Calculated properties

According to MACE-MPA-0 (machine-learned potential), Te2SeSO8 in Cm (remark: doubtful: the cell and its end members may not have kept one structure) has an energy relative to the composition-weighted average of TeSO4 and TeSeO4 in their Ima2 forms of -1.165 meV per atom.